thermal ALD of Rh on Rh(111) from Rh(CH2CHCH2)3, then O2, then H2, doses: 10 Pa for 2 s then 100 Pa for 10 s then 100 Pa for 10 s, with 5 s purges by a mean-field microkinetic model on r2SCAN+rVV10//rev-vdW-DF2 (worse than guessing on published processes) (remark: this model missed its lab check; depends on steps whose barriers are unknown; the model has no sink for the precursor's carbon, so any that stays limits growth; the slab's lower magnetic state isn't used; self-limited growth) -> net areal density of Rh atoms added per cycle at 100 °C 0.68 atoms/nm², net areal density of Rh atoms added per cycle at 200 °C 1.3 atoms/nm², net areal density of Rh atoms added per cycle at 300 °C 1.3 atoms/nm², net areal density of Rh atoms added per cycle at 400 °C 1.3 atoms/nm²